DFT results

With PBEsol ΔSCF on r2SCAN+rVV10 geometries, we obtain for a surface Hf atom (bonded to 5 O and N, and to O of the adsorbate; 1.2 Å below the adsorbate-free surface's top heavy atom; one of 2 alike) beside reacted HCOOH (split into CHO2 (on Hf) and H (on N)) on aminated m-HfO2(001) with 3.8 bridging NH2/nm² and 3.8 bridging OH/nm² (coverage 0.95 per nm²) (remark: its lab check passed, but had no case like this; the surface is metastable, as it has a lower form; its calibration, in a metal, may not carry over; other products may be lower; less sure for a transition metal in a compound) a Hf 4f7/2 binding energy (referenced to the vacuum level of the adsorbate-free surface, calibrated to one measured line) of 20.40 eV.